According to r²SCAN+D3(BJ), hexagonal GaInZn4O7 in P63/mmc has a mean electronic relative permittivity of 4.152 and a long-wavelength refractive index (mean over directions) of 2.038.
At the HSE06 hybrid DFT level, rhombohedral CoAgS2 in R-3m shows a calculated band gap of 1.27 eV.